DFT results

NbTiO4(100) (I-4m2) (film thickness 5.9 Å) was studied in BLYP (remark: doubtful: it includes the strain energy of another functional's geometry), where its γ_surf equals 0.6 J m-2.
Within DFT-PBE, cubic CrN (remark: not the ground state) is found to have a magnetic moment per atom of 1.1 Bohr magnetons per atom.
The (101) surface of VSb2 (I4/mcm) (4.2 Å film) was studied in DFT-PBEsol, where its density of states within about 0.2 eV of the Fermi energy equals 0.918 states/eV per atom.
Within HSE06@PBE, a two-dimensional structure of ordered In0.5Ga0.5S0.5Se0.5 (P3m1) (3L) (remark: doubtful) is found to have an electron affinity of 4.2 eV.
Within PBE0@PBE, NbY3O7 (Cmcm) is found to have a calculated band gap Eg of 5.6 eV.
Within PBE+D3(BJ), ordered In0.25Ga0.75Se0.75S0.25 (P3m1) is found to have a cell parameter a of 3.790 Å and a lattice constant c of 16.05 Å.
Within DFT (r2SCAN), PbSi5Ge3C3 (Cm) is found to have a density ρ of 4.987 g/cc, an average nearest-neighbour interatomic distance of 2.061 Å, a cell parameter a of 15.98 Å, a unit-cell edge length b of 3.534 Å, a lattice constant c of 7.277 Å and a lattice parameter β (conventional cell) of 102.8 °.
Within PBE+D3, a neutral S vacancy (next to 3 Tl) in TlGaSSe (P3m1) (32-atom cell, from the pure elements) (remark: doubtful: it includes the strain energy of another functional's geometry) is found to have a defect formation enthalpy ΔHf of 1.3 eV.
In at the Mo position (site 3 of 3) in Mo3TiN2 (Imm2) (6.67% In substitution) was studied in DFT-PBE, where its density of states within about 0.4 eV of the Fermi energy equals 0.511 states/eV per atom.
Within DFT (r2SCAN), a neutral vacancy on the Ru sublattice (site 1 of 4) in WRu2N3 (P3m1) (48-atom supercell) is found to have a density of states within about 0.4 eV of the Fermi energy of 0.504 states/eV per atom.
SnHfS2Se2 (Cm) was studied in DFT (LDA), where its ΔEf equals -1.0 eV per atom.
Within WC, AlCuMn2(110) (Pmmm) (film thickness 8.6 Å) is found to have a magnetic moment per atom of 1.5 Bohr magnetons per atom.